V₃WAl₂C₂ [P3m1, No. 156], vanadium-site molybdenum (Mo_V) (site 3 of 3), 1 in 12 by r2SCAN → mean density of states in a window of roughly ±0.4 eV centred on E_F 0.551 states/eV per atom
ZrMoN₂ [Pnma, No. 62] by TM → mean density of states in a window of roughly ±0.4 eV centred on E_F 0.306 states/eV per atom